Al on H on 2-plane GaP on Si(110)
functional: LDA
energy barrier for electrons: 0.438 eV
log₁₀ D(E_midgap): 13.29 per eV and cm²
work of separation W_sep: 0.477 J/m2

Ag–ZnSe–GaAs(110) heterostructure with 3 atomic planes of ZnSe
functional: LDA
energy barrier for electrons: 1.26 eV
work of separation W_sep: 1.21 J/m2

Y3Si5 on Si, La first, 1/3 Ga in plane 1, doped to 2.5 × 10²⁰ cm⁻³
functional: PBEsol interface lineup with HSE06 bulk band edges including spin-orbit coupling
energy barrier for electrons: 0.478 eV

Ir–MgSe–InP(110) heterostructure with 3 atomic planes of MgSe
functional: PBE
energy barrier for electrons: 0.597 eV
log₁₀ D(E_midgap): 12.25 per eV and cm²
work of separation W_sep: 0.940 J/m2